| Crystal | Symmetry | Theory | ΔE_f [eV per atom] |
|---|---|---|---|
| PdTlTe | Pnma | r²SCAN | -0.3 |
| Al₁₀Li₉O₁₉ | R3 | r²SCAN | -2.9 |
| Sr₄LiB₃P₆ | Im-3m | r²SCAN | -0.8 |
| B₄ON₃F | Cm | r2SCAN+rVV10 | -1.8 |
| Ni₂CoFe | P4/mmm | r²SCAN | 0.1 |
| HgTl₂SiSe₄ | I-42m | r2SCAN+rVV10 | -0.5 |
| TiHfB₄ | Immm | r²SCAN | -1.1 |
| Ca2Th2C3 | I213 | r²SCAN | -0.1 |
| Mg₅CuO₆ | P4/mmm | r2SCAN+U | -2.6 |
| Si₁₉As₄ | P3m1 | r2SCANh | 0.0 |
| Be₅Si₂N₆ | Cm | HSE | -1.2 |
| BeSi₃H₆ | P-1 | r²SCAN | 0.0 |
| ZnBe4O5 | I-4 | r2SCAN+U | -2.7 |
| CsTiWO₈As | P3 | r²SCAN | -2.3 |
| Be2SiC2 | P-4m2 | r²SCAN | -0.1 |
| Cu₂TlCsO₂ | Pmmn | r2SCAN+U | -0.9 |